Within DFT-PBEsol, Hg3 S1 Te2 in No. 5 (ordered C2 structure with 48% unlike-atom pairs) (remark: doubtful: a label or description may not fit the structure that was computed) is found to have a relative energy vs. the C2 ordering with 38% heteroatomic pairs of 9.167 meV per atom.